First-principles data

Q: What does r2SCAN+rVV10 give for C7H4IN (P21/c)?
A: The quadrupole coupling size (I) is 1814 MHz and the highest NQR line (I) is 543 MHz.

Q: What does r2SCAN give for Y2RhGe2 (P4/mbm, #127)?
A: The quadrupole coupling size (Ge) is 45.4 MHz and the highest NQR line (Ge) is 7.08 MHz.